* Y6C2Te3S [C2/m]: r²SCAN distance between the nearest yttrium and carbon atoms 2.57 angstrom, distance between the nearest yttrium and sulfur atoms 2.78 angstrom, distance between the nearest yttrium and tellurium atoms 3.00 angstrom
* Sr3Ag4Si4 [Immm]: r²SCAN shortest Si–Si bond length 2.33 angstrom, distance between the nearest silver and silicon atoms 2.53 angstrom, distance between the nearest strontium and silver atoms 3.31 angstrom, distance between the nearest strontium and silicon atoms 3.35 angstrom
* Mg2RhGa6 [P-3m1]: r²SCAN distance between the nearest rhodium and gallium atoms 2.58 angstrom, distance between the nearest magnesium and gallium atoms 2.96 angstrom
* V4MoRu3 [Pmmm]: r²SCAN distance between the nearest vanadium and ruthenium atoms 2.56 angstrom, distance between the nearest vanadium and molybdenum atoms 2.58 angstrom
* Ca2CuSn3 [Pmm2]: r²SCAN distance between the nearest copper and tin atoms 2.47 angstrom, shortest Sn–Sn bond length 2.79 angstrom, distance between the nearest calcium and copper atoms 3.27 angstrom, distance between the nearest calcium and tin atoms 3.29 angstrom
* Zr2Pt2Zn15 [R-3m]: r²SCAN shortest Zn–Zn bond length 2.47 angstrom, distance between the nearest platinum and zinc atoms 2.61 angstrom, distance between the nearest zirconium and platinum atoms 2.86 angstrom
* GdRhCl6 [C2]: r²SCAN+rVV10 distance between the nearest rhodium and chlorine atoms 2.36 angstrom, distance between the nearest gadolinium and chlorine atoms 2.66 angstrom
* CaHAt [P4/nmm]: r²SCAN+rVV10 distance between the nearest calcium and hydrogen atoms 2.35 angstrom, distance between the nearest calcium and astatine atoms 3.34 angstrom